DFT results

[DD-PBE0 on HSE06 geometries] bixbyite diindium trioxide, Cr incorporated on the In sublattice (CrIn), charge 0, spin 3/2, on the In site with 6 O at a mean 2.18 Å, about S6 symmetry, nucleus: In with 6 O at 2.13 to 2.23 Å, 3.31 Å from the atom with the most spin, mean of 6 alike (remark: the isotropic part lacks core polarization): ¹¹⁵In isotropic hyperfine constant = 38.3 MHz, ¹¹⁵In dipolar hyperfine coupling T (A∥ = A_iso + 2T) = 1.08 MHz
[ωB97M-V/SMD//B3LYP-D4] scission of the Si-N bond of Si(NH2)3-NH2 (a Si3N4 model cluster) by NH2O⁻ in aqueous solution, 3 added explicit waters, c(etchant) = 1 mol/L, along the associative path (remark: this method missed its lab check): Gibbs free energy change from the separated reactants to the product complex at 25 °C = -18.1 kJ/mol